DFT results

Calculations on tetragonal Hf₂In₅ (P4/mbm) (r2SCAN structure) with LAK + Boltzmann transport with a constant mean free path (remark: the same calculation in r2SCAN missed its lab check; so anisotropic that a polycrystal's value can lie far from the mean) yield a low-field Hall coefficient R0 for H ∥ a at T = 295 K of 8.89 ×10⁻¹⁰ m³/C, an ordinary Hall resistivity per unit field ρH/B at 295 K for weak B along c (negative for electron-like conduction) of 3.63 ×10⁻¹⁰ m³/C and an ordinary Hall coefficient R0 in the weak-field limit at 295 K, averaged over directions (negative for electron-like carriers) of 7.14 ×10⁻¹⁰ m³/C.
Calculations on Au2Be (I4/mmm) with r2SCAN + Boltzmann transport with electron-phonon scattering (remark: this method missed its lab check) yield an electrical resistivity due to phonon scattering at 295 K, current along a of 8.22 μΩ·cm, a ρc(295 K), phonon-limited of 8.16 μΩ·cm, an electron-phonon resistivity ρe-ph at 295 K (inverse of the orientationally averaged conductivity) of 8.20 μΩ·cm and an electron mean free path λ at 295 K, from the ρλ product and the phonon-limited resistivity of 10.6 nm.
Calculations on the sublimation 1/4 Cu4(C3F5O2)4(s) → CuC3F5O2(g) (C3F5O2 has SMILES O=C([O-])C(F)(F)C(F)(F)F) (molecular crystal, space group P-1, 2 formula units per primitive cell, an ordered model of a disordered crystal) with rev-vdW-DF2 (remark: this method missed its lab check on differences between like compounds; probably too high, as the crystal has no thermal expansion or disorder; the crystal's bond lengths may be wrong, to judge by measurements; a very soft mode may overstate the entropy and pressure) yield a ΔS_sub(298 K, 1 bar) of 233 J/(mol K).
Calculations on an In atom (bonded to 4 O; to 5 O without the defect; 2.70 Å from the defect) at an O vacancy holding one H (charge +1; as H on metal; the missing O was bonded to 1 In, 1 Ga and 2 Zn; nearest metals Ga at 1.9 Å, Zn at 2.4 Å, Zn at 2.5 Å, In at 2.8 Å and Ga at 3.3 Å) in InGaZnO₄ (amorphous, quench rate = 270 K/ps) with LAK on r2SCAN geometries (remark: such values missed their lab check, which had only other elements; a learned potential made the glass) yield a ¹¹⁵In nuclear quadrupole coupling constant (C_Q) of -470 MHz.
Calculations on Pca2₁ Hf₀.₅Zr₀.₅O₂ with 18.8% Sc on cation sites, compensated by vacancies on 4.69% of O sites (stress-free, one quasi-random Hf13Zr13Sc6O61 cell, single domain, axis 1 the long one and 3 along the polarization as counted from fluorite) with HSE06 hybrid DFT (remark: not checked against measurements; the polar phase is strongly distorted; a more distorted form of the stress-free polar phase is lower) yield a C11 of 279 GPa, a C22 of 406 GPa, a C33 of 406 GPa, a C23 of 127 GPa, a C13 of 74 GPa and a C12 of 119 GPa.
With rev-vdW-DF2, we obtain for the band of the bend of SiH bonded to two Si (the higher in wavenumber of 2 such; one mode per cell) at the reacting site after the step H* + H* → H2(g) (with both atoms from the first of two neighbouring top atoms that aren't dimerised (SiH-H and SiH-H); each site atom also has an outer H) on H-covered Si(001)-2×1 (2.4 nm² cell) (remark: not checked against measurements; the product may have lower forms) an infrared intensity I⊥ (per cell, field perpendicular to the surface plane) of 0.0 km/mol.
With RPBE ΔSCF on r2SCAN+rVV10 geometries, we obtain for a Cl atom (bonded to Al of the surface; one of 4 alike) of intact adsorbed SnCl4 on clean NiAl(110) surface (coverage 1.08 per nm²) (remark: its lab check passed, but had no case like this; partly dissociated, with a bond stretched by over 18%; at best metastable, as a reacted form is lower) a Cl 2p3/2 binding energy (referenced to the Fermi level, calibrated to one measured line) of 198.13 eV.
Calculations on the gas-phase In(CH₃)₃···Al(CH₃)₂Cl adduct formed prior to ligand exchange to In(CH₃)₂Cl and Al(CH₃)₃ (singlet) with PBE0-D3(BJ)//ωB97X-D3(BJ) (remark: not checked against measurements) yield a ΔH(298 K) relative to separated reactants of -67.8 kJ mol⁻¹.